Calculated properties

crystal & space group & case & theory & remark & result \\
\hline
aqueous-phase association [MoO(OH)3(H2O)] + C2H4O2 ⇌ [MoO(C2H3O2)(OH)2(H2O)2] & - & ligand, in any protonation state: acetate & r2SCAN-D4/SMD//B3LYP-D4 with 12 explicit outer waters & not checked against measurements, and ωB97M-V/SMD's mean absolute error on binding constants is 2.5 log units & base-10 logarithm of the equilibrium constant at 25 °C 2.1 \\
gallium nitride & F-43m & pure shear stress on the (111) plane in the [1-10] direction & r²SCAN & - & true shear stress τ at γ = 1.4% 1.15 GPa; true shear stress τ at γ = 3.5% 2.83 GPa; true shear stress τ at γ = 7% 5.52 GPa; true shear stress τ at γ = 10.5% 7.96 GPa; true shear stress τ at γ = 14% 10.1 GPa; true shear stress τ at γ = 17.5% 12.0 GPa \\
gas-phase reaction ZrH2Cl2 + H2 → ZrH3Cl + HCl & - & - & ωB97X-D3(BJ) & - & molar reaction entropy ΔrS at T = 298 K and p = 1 bar 19.0 J/(mol K); zero-point energy correction to the reaction enthalpy 2.2 kJ/mol \\
amorphous ternary oxide containing indium and gallium in a mole ratio of 1 to 1 & - & Ga atom (neighbours O at 1.84, 1.87 and 1.87 Å; H at 1.67 Å; nearest metal Ga at 2.98 Å; 1.67 Å from the defect) at an O vacancy holding one H (charge +1; as H on metal; the missing O was bonded to 3 Ga; nearest metals Ga at 1.7 Å, Ga at 2.0 Å, Ga at 2.3 Å, Ga at 3.3 Å and In at 3.5 Å) & LAK ΔSCF on r2SCAN geometries & not checked against measurements; a learned potential made the glass; without the cell's charged background, about 0.2 eV higher per unit of positive charge & Ga 2p binding energy relative to the average for gallium in the defect-free film 0.21 eV \\
C diffusion along the coincidence interface of Ir(111) with bcc Ta(110) & - & commensurate 6:5 supercell, rotated 19.5°, with Ta strained 0.8%/-1.3% & PBEsol & the same calculation in r2SCAN missed its lab check; an idealized interface; the defect probably lies lower away from the interface; a lower state lies just beyond the searched zone & excess energy of C on an interstitial site over the most favorable C configuration there 0.00 eV \\
vapor-phase protonolysis CpRh(η⁴-C4H6) + CH3OH → Rh(CH2CHCHCH2)(CH3O) + CpH & - & - & ωB97M-V//ωB97X-D3(BJ) & this method missed its lab check on transition metals' reaction enthalpies & reaction enthalpy ΔHr (298 K) 183.0 kJ/mol; Gibbs free energy change for the reaction at 100 °C and 1 bar 174.3 kJ/mol; Gibbs free energy change for the reaction at 200 °C and 1 bar 172.7 kJ/mol; Gibbs free energy change for the reaction at 300 °C and 1 bar 171.2 kJ/mol; Gibbs free energy change for the reaction at 400 °C and 1 bar 169.9 kJ/mol \\
heterostructure of SiO2 on 4H-SiC with (11-20) substrate orientation & - & Si atom (bonded to 2 O at 1.63 to 1.77 Å and 2 C at 1.86 to 1.88 Å; 3.2 Å from the defect's centre; 0.7 Å into the 4H-SiC from the interface) at a Si vacancy (charge +1; spin moment 1 μB; 0.7 Å into the 4H-SiC from the interface) in a stack & HSE06 & one small model of the interface; includes a wider rearrangement of the stack; atoms move off their sites & q_IAO(Si) in the ground state 1.41 e \\
hexagonal lanthanum oxide & P-3m1 & nearest-neighbor N_O–Si_La pair, charge +1, spin 1/2, on the O site with 6 La at a mean 2.73 Å, about Cs symmetry, nucleus: La with 6 O at 2.35 to 2.88 Å and 1 N at 2.75 Å, 2.75 Å from the atom with the most spin, mean of 2 alike & HSE06 & this charge is never the stable one; the isotropic part lacks core polarization & ¹³⁹La Fermi contact hyperfine coupling -15.7 MHz; ¹³⁹La dipolar hyperfine term A_dip (A∥ = A_iso + 2A_dip) -1.55 MHz \\
association complex formed by TaHCl4 and BH3 in the gas phase before they exchange ligands to yield TaH2Cl3 and BH2Cl & - & spin singlet & ωB97X-D3(BJ) & - & entropy relative to the separated reactants at 298 K and 1 bar -171.2 J/(mol K); Ta–B bond length (additional bond between the reactants) 2.23 Å; Mayer bond order of the additional Ta–B bond between the two reactants 0.64; Ta–H bond length (additional bond between the reactants) 2.03 Å; Mayer bond order of the additional Ta–H bond between the two reactants 0.32; H–B bond length (additional bond between the reactants) 1.26 Å \\
the reaction H2* → 2 H* on Co/Si-terminated CoSi(100) precovered with 13.7 Si per nm² & - & 1.17 nm² cell & rev-vdW-DF2 & - & H–H separation in the transition state of the bond undergoing scission 1.00 Å; TS imaginary mode frequency with a frozen slab (absolute value) 926 cm⁻¹; net adsorbate charge at the transition state from Bader analysis -0.33 e; zero-point energy correction to the forward activation energy -0.02 eV \\
dissociation of SiCl2* into SiCl* and Cl* on the Si-terminated Mo3Si(110) surface precovered with 14.8 Si atoms/nm² & - & periodic surface cell of 1.35 square nanometres & harmonic transition-state theory on RPBE//rev-vdW-DF2 & an adsorbed state may be short-lived; the layer has a lower arrangement that the search missed & 200 °C forward rate constant, log10(k/s⁻¹) 6.4; 300 °C forward rate constant, log10(k/s⁻¹) 7.4; 400 °C forward rate constant, log10(k/s⁻¹) 8.2 \\
amorphous ternary oxide containing indium and gallium in a mole ratio of 1 to 2 & - & In atom (bonded to 5 O; 3.99 Å from the defect) at an O vacancy holding one H (charge +1; as H on metal; the missing O was bonded to 3 Ga; nearest metals Ga at 1.6 Å, Ga at 2.8 Å, Ga at 2.9 Å, In at 3.1 Å and Ga at 3.5 Å) & LAK on r2SCAN geometries & such values missed their lab check, which had only other elements; a learned potential made the glass; the sign means little, as η is near 1 & ¹¹⁵In quadrupole coupling C_Q (eQV_zz/h) 300 MHz \\